compound	space group	system	method	remark	result
non-crystalline In–Ga–Zn oxide with [In]:[Ga]:[Zn] = 2:3:1	-	O atom (bonded to 1 In and 2 Ga; 2.69 Å from the defect) at an O vacancy holding one H (charge +1; as H on metal; the missing O was bonded to 2 Ga and 1 Zn; nearest metals Ga at 1.7 Å, Zn at 2.2 Å, Ga at 2.2 Å, Zn at 2.8 Å and Ga at 3.2 Å)	r²SCAN	not checked against measurements; a learned potential made the glass; includes a lasting rearrangement of the glass; without the cell's charged background, about 0.2 eV higher per unit of positive charge; with the core hole its sign may differ	O 1s binding energy shift in the initial-state approximation, relative to the O mean in the pristine film 0.30 eV; O 1s BE shift (initial state only, same atom, defective minus pristine) -0.09 eV
fluorinated m-HfO2(-111) slab with F coverage of 18.3 nm⁻²	-	one impact of a neutral 25 eV Ar atom, polar angle 55° from the surface normal, flight line 1.85 Å from F 1.2 Å over the top and 0.91 Å from F 0.9 Å over the top, slab temperature 0 K, depth = distance below the highest host atom, negative if above	r2SCAN molecular dynamics	the total energy wasn't well conserved; one trajectory, not a mean	projectile kinetic energy Ek at time 36.8 fs 22.97 eV; projectile kinetic energy Ek at time 42.9 fs 21.88 eV; projectile kinetic energy Ek at time 57.5 fs 14.06 eV; projectile kinetic energy Ek at time 66.9 fs 7.55 eV; projectile kinetic energy Ek at time 80.7 fs 3.24 eV; projectile kinetic energy Ek at time 130.1 fs 3.11 eV
polar orthorhombic (Pca21) HfO2 with Ho on 6.25% of the cation sites and compensating vacancies on 1.56% of the O sites	-	stress-free, one quasi-random Hf30Ho2O63 cell, uniform polarization reversal through the tetragonal structure	r2SCAN+rVV10	this method missed its lab check; the tetragonal structure is distorted; real films switch at far lower fields	Ec,int from the path's maximum slope, forward direction 16.6 MV/cm; intrinsic switching field from the maximum slope of the energy path, backward 12.9 MV/cm
Ta(110) (clean surface)	-	W atom (in C5O5W; bonded to 5 C, and to 2 Ta of the surface) of reacted W(CO)6 (split into C5O5W (on Ta) and CO (on Ta)), coverage = 0.81/nm2	r2SCAN ΔSCF on r2SCAN+rVV10 geometries	its lab check passed, but had no case like this; its calibration, in a metal, may not carry over; other products may be lower; less sure for a transition metal in a compound	BE(W 4f7/2) relative to the Fermi edge with single-line experimental calibration 31.24 eV
lone Ti adatom on 3% biaxially compressed Au(111)	-	-	transition-state theory on r2SCAN+rVV10	not checked against measurements; the adatom is metastable, as it's lower once it enters or rearranges the surface; only a scale, as the barrier is under 3 kT	single-path hopping rate in the most favorable direction at 25 °C 2.3e+11 s⁻¹; single-path hopping rate in the most favorable direction at 100 °C 3.8e+11 s⁻¹; single-path hopping rate in the most favorable direction at 250 °C 6.6e+11 s⁻¹; single-path hopping rate in the most favorable direction at 400 °C 9.1e+11 s⁻¹
amorphous In-Ga oxide (In:Ga = 1:2)	-	O atom (bonded to 1 In and 2 Ga; 3.83 Å from the defect) at interstitial H (charge +1; as a hydroxyl; nearest metals Ga at 2.4 Å, Ga at 2.5 Å, In at 3.0 Å, Ga at 3.2 Å and Ga at 3.3 Å)	r²SCAN	not checked against measurements; a learned potential made the glass; includes a lasting rearrangement of the glass; without the cell's charged background, about 0.2 eV higher per unit of positive charge; with the core hole its sign may differ	O 1s binding energy shift in the initial-state approximation, relative to the O mean in the pristine film 0.38 eV; O 1s BE shift (initial state only, same atom, defective minus pristine) 0.26 eV
three-step Ru(acac)3/AlCl3/H2 thermal ALD process for RuAl on Al-terminated RuAl(100)	-	doses: 10 Pa for 2 s then 100 Pa for 10 s then 100 Pa for 10 s, with 5 s purges, acac: acetylacetonate	a mean-field microkinetic model on r2SCAN+rVV10//rev-vdW-DF2 (worse than guessing on published processes)	this model missed its lab check; the model has no sink for the precursor's carbon, so any that stays limits growth; saturation is unsure, as dense layers rebuild the surface; no growth of RuAl, with solid Al2O3 favoured; that may be false, as this functional puts deposition too far uphill	net Al GPC at 100 °C 0.00 atoms/nm²; net Ru GPC at 100 °C 0.00 atoms/nm²; net Ru GPC at 300 °C 0.0066 atoms/nm²
unpassivated Pt(111) surface	-	reaction Ti(NMe2)4 → Ti(NMe2)3* + NMe2* (dissociative adsorption), surface cell area 1.07 nm²	RPBE//r2SCAN+rVV10	not checked against measurements; its electronic state is in doubt; other bonds change too	reaction energy from separated reactants to product 1.21 eV
amorphous In-Ga-Zn oxide (In:Ga:Zn = 2:1:3)	-	In atom (neighbours O at 2.07, 2.12, 2.12 and 2.19 Å; H at 1.77 Å; nearest metal Zn at 2.86 Å; 1.77 Å from the defect) at interstitial H (charge -1; as H on metal; nearest metals In at 1.8 Å, Zn at 2.4 Å, Zn at 2.5 Å, In at 2.8 Å and Zn at 3.0 Å)	r2SCAN ΔSCF	not checked against measurements; a learned potential made the glass; usually not the lowest form at this charge; without the cell's charged background, about 0.2 eV higher per unit of positive charge	core-electron binding energy shift ΔCEBE of In 3d from the In mean in the defect-free film -0.31 eV
hydrogen-terminated 4H-SiC(0001) with one Si-H bond per top-layer Si atom	-	etch step (*C)3Si• + FNO(g) → (*C)3SiF + NO(g) (the dangling bond taking F from FNO), 0.98 nm² supercell	r2SCAN+rVV10	on the hexagonally stacked one of this polytype's two terraces	dipole moment change Δμz per cell (z pointing out of the surface, after minus before the step, any volatile product removed) -0.09 e Å
polar orthorhombic (Pca21) Hf0.5Zr0.5O2 with Sr on 6.25% of the cation sites and compensating vacancies on 3.12% of the O sites	-	clamped to the polar phase's (001) plane at +2% biaxial strain, in its own lowest orientation, one quasi-random Hf15Zr15Sr2O62 cell	HSE06 on r2SCAN+rVV10 geometries	not checked against measurements	calculated band-gap energy (counting any defect levels) 5.1 eV
CH2CH2OH on the (0001) surface of ruthenium precovered with 4.9 C2H5 species per nm²	-	1.02 nm² surface supercell	rev-vdW-DF2	this method missed its lab check on clean surfaces; the layer has a lower arrangement that the search missed; the search may have missed a lower arrangement of the layer	energy of formation from CH4(g), H2O(g) and H2(g) 1.71 eV; change in adsorption energy relative to the clean surface (positive = weaker binding) 0.52 eV
ferroelectric LiTaO3	No. 161	Pt in an interstitial position (Pt_{i})	HSE06	a lower state may be missing; spin-orbit coupling matters here, and is left out; less sure for a partly filled d or f shell; a charge may not be stable; the carriers may be the host's own; the host's gap is unsure; the guest may have taken a host atom's site; this method missed its lab check	transition level (5+/4+) above Ev 0.50 eV; transition level (5+/4+) below Ec 4.92 eV
cubic Y2O3	-	vanadium atom occupying an Y lattice site, charge +2, on the Y site with 6 O at 2.25 to 2.33 Å, atom: O with 1 V at 1.77 Å and 3 Y at 2.49 to 2.55 Å, 1.8 Å from the defect	r2SCAN ΔSCF	such values missed their lab check	O 1s binding energy shift with respect to the pristine bulk 1.67 eV; initial-state O 1s binding-energy shift with respect to the pristine crystal 2.17 eV; ΔEB(O 1s) due to final-state effects (vs. the pristine host) -0.50 eV
IrO2	No. 136	carbon trapped by the oxygen vacancy	r²SCAN	not checked against measurements	log₁₀(N_vac/N_host) for a trapped C fraction of 0.5 at T = 100 °C -61.9; log₁₀(N_vac/N_host) for a trapped C fraction of 0.5 at T = 400 °C -34.2; log₁₀(N_vac/N_host) for a trapped C fraction of 0.5 at T = 800 °C -21.2
unmodified cobalt (0001)	-	ordered monolayer of the carboxylic acid C7HF5O2 (R-COOH → RCOO* + ½ H2, R = pentafluorophenyl), grafting density 3.81 molecules/nm², 2 per simulation cell	BEEF-vdW on rev-vdW-DF2 geometries	not checked against measurements; uncertain by about 0.2 μB	change in spin moment of the ferromagnetic slab upon adsorption 0.0 μB per molecule
alpha-phase Al2O3 with a clean exposed (0001) plane	-	ordered monolayer of the carboxylic acid C8H8O2 (R-COOH → RCOO* + H*, R = benzyl, H* on a surface anion)	BEEF-vdW on rev-vdW-DF2 geometries	not checked against measurements; a small difference, which magnifies errors; at one density or more, includes a rearrangement of the surface	differential reaction energy per molecule from 3.41 to 5.11 molecules/nm² (negative = favorable) -1.8 eV
monoclinic ZrO2	-	Tc atom occupying a Zr lattice site (Tc_{Zr}), charge -3, spin 1, about C1 symmetry, nucleus: O with 2 Zr at 2.02 to 2.04 Å and 1 Tc at 2.03 Å, 2.03 Å from the atom with the most spin	r2SCAN on HSE06 geometries	this charge is never the stable one; the ground state is unsure; in a test radical the isotropic part was over 25% off the all-electron value	¹⁷O A_iso -2.97 MHz; axial component of the ¹⁷O hyperfine tensor, (A∥ − A_iso)/2 -3.88 MHz
bare rutile SnO2(110)	-	ordered monolayer of the sulfonic acid C8H18O3S (R-SO3H → RSO3* + H*, R = octyl, H* on a surface anion)	optB88-vdW on rev-vdW-DF2 geometries	not checked against measurements; sensitive to the slab's thickness; a small difference, which magnifies errors	differential reaction energy per molecule from 2.33 to 3.11 molecules/nm² (negative = favorable) -2.7 eV
RhCl(PF3)* → Rh(PF3)* + Cl* on Rh(100)	-	-	optB88-vdW//rev-vdW-DF2	the same calculation in rev-vdW-DF2 missed its lab check	activation energy from the adsorbed reactant 0.09 eV
the gas-phase ligand exchange NiCl2 + SiH2I2 → NiClI + SiH2ClI	-	-	transition-state theory with Eckart tunneling on CCSD(T)//ωB97X-D3(BJ)	not checked against measurements; its basis overbinds saddles with such heavy atoms, so the barrier is probably too low	common logarithm of the high-pressure limiting rate coefficient in cm³ molecule⁻¹ s⁻¹ at 100 °C -15.2; common logarithm of the high-pressure limiting rate coefficient in cm³ molecule⁻¹ s⁻¹ at 200 °C -15.0; common logarithm of the high-pressure limiting rate coefficient in cm³ molecule⁻¹ s⁻¹ at 300 °C -14.8; common logarithm of the high-pressure limiting rate coefficient in cm³ molecule⁻¹ s⁻¹ at 400 °C -14.7
bare GaN (10-10) substrate	-	C atom (bonded to 2 H, C and Al; one of 2 alike) of intact adsorbed AlEt3, coverage = 1.01/nm2	r2SCAN ΔSCF on r2SCAN+rVV10 geometries	not checked against measurements; at best metastable, as a reacted form is lower	C 1s BE shift from C bound to 2 H, C and Al in gas-phase TEAl -0.82 eV; C 1s initial-state shift vs. C bonded to 2 H, C and Al in gas-phase AlEt3 0.41 eV; final-state (screening) contribution to the C 1s core-level shift relative to C bonded to 2 H, C and Al in gaseous AlEt3 -1.23 eV
HCl* dissociation to Cl* + H* on Si-terminated tetragonal WSi2(112) at a preadsorbed Cl density of 8.0 nm⁻²	-	1.24 nm² surface supercell	RPBE//rev-vdW-DF2	the surface itself rearranges; the layer rearranges into a lower form than its reference; the layer has a lower arrangement that the search missed; counts from the reactant's rearranged layer; may include a further rebuilding of the surface; the reactant is unbound in this method, so this means little	activation energy from the adsorbed reactant 0.92 eV
La,Sc-codoped t-ZrO2 (P42/nmc) with 3.12% La and 3.12% Sc on the cation sublattice and 1.56% of O sites vacant for charge compensation	-	relaxed lattice parameters and positions (zero stress), one Zr30LaScO63 SQS, no configurational averaging	r²SCAN	not checked against measurements; the tetragonal cell is distorted, and is tetragonal only on average	ε∞ (mean) 5.00